Ti4CO3 (No. 221) | r2SCAN | heat of formation: -2.21 eV/atom
LiBi2 (No. 58) | r2SCAN | heat of formation: -0.12 eV/atom
CuTe5 (No. 63) | r2SCAN+rVV10 | heat of formation: 0.04 eV/atom
KCo2As2 (No. 139) | r2SCAN | heat of formation: -0.37 eV/atom
LiVRhIn (F-43m) | r2SCAN | heat of formation: -0.30 eV/atom
MgZr3N2Cl6 (P3m1) | vdW-DF-cx | heat of formation: -1.98 eV/atom
CrUTiO6 (No. 149) | r2SCAN | heat of formation: -3.17 eV/atom
SiS2F12 (No. 147) | r2SCAN+rVV10 | heat of formation: -2.33 eV/atom